Calculated properties

According to harmonic transition-state theory on rev-vdW-DF2, the reaction SiHCl3* → SiCl3* + H* on Si-terminated PtSi(011) (axes b < a < c) precovered with 3.8 PF3 per nm² (A = 1.58 nm²) (remark: this method missed its lab check on clean surfaces' barriers; the layer has a lower arrangement that the search missed; may be too fast, as any rise to the separated fragments isn't counted) has a log10 of the forward rate constant in s⁻¹ (200 °C) of 8.0, a log10 of the forward rate constant in s⁻¹ (300 °C) of 8.7, a log10 of the forward rate constant in s⁻¹ (400 °C) of 9.2 and a log10 of the reaction probability per collision from the gas (300 °C, if the layer doesn't block it) of -3.8.
At the binary-encounter-Bethe (BEB) theory on G0W0 levels//ωB97X-D3(BJ) level, gaseous BH3(NCMe) (name: (acetonitrile)trihydridoboron) (remark: not checked against measurements) shows a total electron-impact ionization cross section at 12 eV of 0.437 Å², a total electron-impact ionization cross section at 15 eV of 1.42 Å², a total electron-impact ionization cross section at 20 eV of 3.52 Å², a total electron-impact ionization cross section at 30 eV of 6.73 Å², a total electron-impact ionization cross section at 50 eV of 9.29 Å² and a total electron-impact ionization cross section at 70 eV of 9.78 Å².
At the LAK on r²SCAN geometries level, a Zn atom (bonded to 4 O; 2.91 Å from the defect) at an O vacancy holding one H (charge +1; as H on metal; the missing O was bonded to 2 In and 2 Zn; nearest metals Zn at 1.9 Å, In at 2.3 Å, Zn at 2.6 Å, In at 2.7 Å and Zn at 3.1 Å) in amorphous In-Zn oxide (In:Zn = 1:2) (remark: such values missed their lab check; a learned potential made the glass; the sign means little, as η is near 1) shows a quadrupole coupling C_Q of ⁶⁷Zn of -16.3 MHz.
According to harmonic transition-state theory on RPBE//rev-vdW-DF2, the reaction Co(EtCp)2* → Co(cyclo[C(CHCH3)CHCHCHCH])(EtCp)* + H* on Si-terminated CoSi2(111) precovered with 5.4 Cl per nm² (A = 1.49 nm²) (remark: may be too fast, as any rise to the separated fragments isn't counted) has a log10 of the reaction probability per collision from the gas (300 °C, if the layer doesn't block it) of -5.3.